Computed values

Q: What does RPBE//rev-vdW-DF2 give for the dissociation of adsorbed CH3CH2OH into adsorbed CH3CH2O and H on Ru(0001) with 1.3 preadsorbed ethylbenzene molecules per nm² (1.59 nm² cell, PhEt: ethylbenzene) (remark: any barrier to entering the layer is left out)?
A: The transition-state level on the energy profile, with the gas-phase reactant as zero is 1.04 eV.

Q: What does RPBE//rev-vdW-DF2 give for the loss of one F atom from adsorbed MoF6 to the Mo(110) surface, leaving MoF5* and F*, at a NH precoverage of 5.3 per nm² (slab area 1.12 × 10⁻¹⁴ cm² per cell) (remark: the layer rearranges into a higher form than its reference, and a lower one may exist; any barrier to entering the layer is left out; DFT didn't follow the whole path; the saddle is mainly another motion than the bond's breaking)?
A: The transition-state level on the energy profile, with the gas-phase reactant as zero is -1.45 eV.